Computed values

## IrRhZn4Si2, (11-20) thin film, about 8 Å thick, with Ru for the outermost Ir
HSE06 hybrid DFT results
DOS within ~0.2 eV of E_F: 0.412 states/eV per atom

## LaY2Sc2, (101) thin film, about 12 Å thick (on the ordered crystal's own axes), with Lu for the outermost Sc
HSE06 hybrid DFT results
electron work function: 3.0 eV

## NaAuGe in Imm2, neutral point defect V_Na (site 2 of 2), 24-atom cell, from the pure elements
PET-OMat-S (machine-learned potential) results
ΔE_f: 1.4 eV

## SrMgCdSbBi in Cm
r2SCAN meta-GGA results
unit-cell parameter a: 8.271 Å
unit-cell parameter b: 4.777 Å
unit-cell parameter c: 7.938 Å
theoretical density: 5.878 g/cm³
nearest-neighbor distance averaged over all atoms: 3.014 Å
average distance between Mg and its 4 nearest neighbours: 2.932 Å

## Pd3Ni4Ge4 in Imm2, point defect Al_Ge (9-fold site), 1 in 12
r2SCAN meta-GGA results
unit-cell parameter a: 3.840 Å
unit-cell parameter b: 10.69 Å
unit-cell parameter c: 7.171 Å
mean dopant–neighbour distance over the 9 closest atoms: 2.535 Å
change in cell volume per atom: -0.346 %

## VAu in P4/nmm, neutral point defect O_i, 32-atom cell, from the pure elements
r²SCAN+D3(BJ) results
remark: doubtful: it includes the strain energy of another functional's geometry
ΔE_f: 1.4 eV

## hexagonal InGaO3, point defect Co_Ga, 1 in 8
BEEF-vdW results
remark: doubtful
energy of substitution: 3.0 eV

## Pb3ZnSTe3 in Amm2, (010) surface plane, 11.8 Å film
HSE06 hybrid DFT results
calculated min. direct gap: 1.849 eV

## Hf6Zn5CoN2 in Ima2, middle pair
r2SCAN meta-GGA results
remark: doubtful: the average over energy may be far from the value at the Fermi level itself, and can even change the other way
DOS within ~0.4 eV of E_F: 0.528 states/eV per atom

## W3Al8 in C2/m
HSE03 results
calculated E_gap: 0.0 eV

## RuRh2Pt in I4/mmm, (100) surface, 3.8 Å film
DFT-LDA results
remark: doubtful: it includes the strain energy of another functional's geometry
surface energy γ: 3.2 J/m2

## CsO in Cmce, P substituting for O, 1 in 16
HSE06 hybrid DFT results
unit-cell parameter a: 7.648 Å
unit-cell parameter b: 7.937 Å
unit-cell parameter c: 7.336 Å
d_avg (doped site to nearest atom): 1.611 Å
change in cell volume per atom: 4.944 %

## Y6N5F in C2/m, (010) surface, 10.3 Å film
HSE12s results
remark: doubtful: it includes the strain energy of another functional's geometry
surface energy γ: 2.5 J/m2

## TaMo10 in C2/m, (110) surface plane, 4.1 Å film
DFT (PBEsol) results
DOS within ~0.2 eV of E_F: 1.028 states/eV per atom

## CoNi3Cu2 in P3m1, (11-20) surface plane, 7.4 Å film
HISS results
remark: doubtful: it includes the strain energy of another functional's geometry
surface energy γ: 1.3 J/m2

## YRh4Ga2Al in R-3m, (10-10) surface, 6.2 Å film
HSE06 hybrid DFT results
remark: doubtful: it includes the strain energy of another functional's geometry
surface energy γ: 1.8 J/m2